First-principles data

TaBeAs [Pnma, #62]
functional: DFT-r2SCAN
calculated energy band gap: 0.0 eV

LiCoAsO4 [Imma]
functional: r²SCAN+U
maximum local moment m_max: 2.61 μB
volume magnetization μ0M: 0.00 T
energy by which FM order is favored over the best competing order: -9 meV per magnetic atom

Mn2MoAl [Fm-3m]
functional: BEEF-vdW
net magnetic moment μ: 0.3 Bohr magnetons per atom

wurtzite-derived orthorhombic ZnSnN2 [Pna2_1, #33]
functional: DFT-r2SCAN
V/N: 13 Å3/atom

Cs2C2O5 [P2_1, #4]
functional: DFT-r2SCAN
crystal density: 3.75 g/cm³
cohesive energy Ec: 5.18 eV atom⁻¹

Ti4NbOs2Cu [P4/mmm, #123]
functional: DFT (LDA)
crystal density: 10.51 g/cm³
total DOS at the Fermi energy: 0.87 per eV per atom

Y5Re2O12 [C2/m]
functional: DFT-r2SCAN
calculated energy band gap: 0.1 eV

Cs5Te3 [I4/m, #87]
functional: r²SCAN+rVV10
net magnetic moment μ: 0.0 Bohr magnetons per atom

Rb2FeO3 [C2/m, #12]
functional: r²SCAN+U
V/N: 20 Å3/atom

WMoB [Cmcm], (111) surface
functional: DFT-r2SCAN
γ_surf: 3.0 J m-2

CsB2F7 [P2_12_12, #18]
functional: DFT-PBE
crystal density: 2.59 g/cm³
formation energy ΔEcp relative to the most competing phases: 3 meV per atom
cohesive energy Ec: 5.08 eV atom⁻¹

FeAl3Si2 [I-42m, #121]
functional: DFT-r2SCAN
V/N: 14 Å3/atom

LiLa(CN2)2 [I4/mcm, #140]
functional: DFT-r2SCAN
calculated energy band gap: 2.8 eV

Gd-123 (Ba2GdCu3O7)
functional: DFT-r2SCAN
V/N: 13 Å3/atom

Eu3ZnN [Pm-3m, #221]
functional: DFT-r2SCAN
net magnetic moment μ: 4.5 Bohr magnetons per atom

Sr2YReO6 double perovskite
functional: DFT-r2SCAN
V/N: 14 Å3/atom